Au4RhSc5 in P4/mmm, #123 by DFT-LDA (remark: doubtful: it includes the strain energy of another functional's geometry) -> formation energy from the elements -0.89 eV atom⁻¹